According to PBEsol, the (100) surface plane of uranium nickel arsenide UNi₂As₂ (space group No. 129) (4.1 Å thick) has a surface energy per unit area of 1.05 J m⁻².

According to r2SCAN, the (110) surface plane of Ba-Pt-Pd compound Ba₈Pt₃Pd₂ (space group No. 12) (22.9 Å thick) has a surface energy per unit area of 0.45 J m⁻².

According to HSE06, the (112̄0) TiCrSiN surface (space group No. 160) (5.8 Å thick) (remark: doubtful: it includes the strain energy of another functional's geometry) has a surface energy per unit area of 1.51 J m⁻².

At the r2SCAN level, the (101̄0) surface plane of Ca-Pd compound Ca₂Pd (space group No. 189) (13.6 Å thick) shows a surface energy per unit area of 0.51 J m⁻².

At the r2SCAN+rVV10 level, the (101) surface plane of Mn-Au-Ag compound MnAu₄Ag (space group No. 123) (6.3 Å thick) (remark: not the ground state; doubtful: it includes the strain energy of another functional's geometry) shows a surface energy per unit area of 1.55 J m⁻².

According to vdW-DF-cx, the (0001) NiGeO₃ surface (space group No. 148) (18.2 Å thick) (remark: doubtful: it includes the strain energy of another functional's geometry) has a surface energy per unit area of 1.19 J m⁻².

According to HSEsol, the (100) surface plane of La-Ag-Al compound LaAg₃Al (space group No. 107) (4.3 Å thick) (remark: doubtful: it includes the strain energy of another functional's geometry) has a surface energy per unit area of 1.05 J m⁻².

According to HSE06, the (010) surface plane of strontium zinc oxide SrZnO₂ (space group No. 62) (6.6 Å thick) has a surface energy per unit area of 0.89 J m⁻².

According to SevenNet-0 (machine-learned potential), the (100) surface plane of Mg-Ir compound MgIr₈ (space group No. 139) (8.2 Å thick) has a surface energy per unit area of 3.15 J m⁻².

According to r2SCAN+D3(BJ)-ATM+SOC, the (101) surface plane of Pd-Au-Al compound PdAuAl₄ (space group No. 123) (10.3 Å thick) (remark: doubtful: it includes the strain energy of another functional's geometry) has a surface energy per unit area of 1.39 J m⁻².

At the HSE06 level, the (10-10) surface of MgRuAs (space group P-62m) (5.8 Å film) (remark: doubtful: it includes the strain energy of another functional's geometry) shows a surface energy per unit area of 1.57 J m⁻².

According to HSE06, the (010) surface plane of Sr-Zn-Sn compound SrZn₂Sn₂ (space group No. 11) (9.0 Å thick) (remark: doubtful: it includes the strain energy of another functional's geometry) has a surface energy per unit area of 0.61 J m⁻².

According to PBEsol, the (110) CsPSSe₂ surface (space group No. 71) (17.0 Å thick) has a surface energy per unit area of 0.07 J m⁻².

According to MACE-MPA-0 (machine-learned potential), the (112̄0) surface plane of vanadium cobalt nickel silicide V₃CoNi₂Si₃ (space group No. 156) (5.6 Å thick) has a surface energy per unit area of 1.38 J m⁻².

According to r2SCAN+D3(BJ)-ATM, the (100) surface plane of silver cadmium aluminum selenide AgCd₂AlSe₄ (space group No. 121) (15.0 Å thick) (remark: doubtful: it includes the strain energy of another functional's geometry) has a surface energy per unit area of 0.68 J m⁻².

At the PBEsol level, the (101) surface plane of barium lanthanum oxide BaLa₂O₂ (space group No. 139) (12.2 Å thick) shows a surface energy per unit area of 0.56 J m⁻².

At the MACE-MPA-0 (machine-learned potential) level, the (010) surface plane of barium magnesium sulfide BaMg₂S₃ (space group No. 71) (7.7 Å thick) shows a surface energy per unit area of 0.43 J m⁻².

At the r2SCAN level, the (100) surface of Cs3Rb2I5 (space group C2/m) (15.3 Å film) shows a surface energy per unit area of 0.23 J m⁻².

At the PBEsol level, the (111) surface plane of titanium telluride Ti₃Te (space group No. 221) (14.1 Å thick) shows a surface energy per unit area of 1.36 J m⁻².

At the r2SCAN+SOC level, the (112̄0) surface plane of radium oxide RaO (space group No. 194) (7.8 Å thick) (remark: doubtful: it includes the strain energy of another functional's geometry) shows a surface energy per unit area of 0.44 J m⁻².

At the HSE06 level, the (100) surface of Sn2SbSe4 (space group Fdd2) (6.9 Å film) (remark: doubtful: it includes the strain energy of another functional's geometry) shows a surface energy per unit area of 0.19 J m⁻².

According to BEEF-vdW, the (001) surface plane of lanthanum tungsten nitride La₂WN₄ (space group No. 70) (16.4 Å thick) (remark: doubtful: it includes the strain energy of another functional's geometry) has a surface energy per unit area of 0.99 J m⁻².

According to PBEsol, the (100) surface plane of Ca-Pd-Bi compound CaPd₄Bi₂ (space group No. 136) (4.0 Å thick) has a surface energy per unit area of 1.10 J m⁻².

At the r2SCAN level, the (101̄0) surface plane of tantalum germanide Ta₁₀Ge₇ (space group No. 162) (13.4 Å thick) shows a surface energy per unit area of 1.92 J m⁻².

At the r2SCAN level, the (110) CsCl-type TlLi surface (7.2 Å thick) shows a surface energy per unit area of 0.50 J m⁻².

At the BEEF-vdW level, the (100) RaPo₃ surface (space group No. 127) (16.5 Å thick) (remark: doubtful: it includes the strain energy of another functional's geometry) shows a surface energy per unit area of 0.26 J m⁻².

At the HSE12 level, the (001) surface of CuTiGe (space group I4/mmm) (13.0 Å film) (remark: doubtful: it includes the strain energy of another functional's geometry) shows a surface energy per unit area of 1.65 J m⁻².

According to BEEF-vdW, the (001) CaSe₂O₅ surface (space group No. 15) (5.4 Å thick) (remark: doubtful: it includes the strain energy of another functional's geometry) has a surface energy per unit area of 0.28 J m⁻².

At the SCAN+rVV10 level, the (112̄0) B₃P₂As surface (space group No. 156) (4.9 Å thick) (remark: doubtful: it includes the strain energy of another functional's geometry) shows a surface energy per unit area of 2.10 J m⁻².

At the SCAN level, the (100) surface plane of calcium aluminum selenide CaAl₂Se₄ (space group No. 97) (7.4 Å thick) (remark: doubtful: it includes the strain energy of another functional's geometry) shows a surface energy per unit area of 0.18 J m⁻².

According to HSE06, the (11-20) surface of RaCd2As2 (space group P-3m1) (4.5 Å film) has a surface energy per unit area of 0.49 J m⁻².

According to HSE03, the (100) surface plane of Au-Cu-Ni-Sn compound AuCu₂NiSn₂ (space group No. 12) (19.5 Å thick) (remark: doubtful: it includes the strain energy of another functional's geometry) has a surface energy per unit area of 0.88 J m⁻².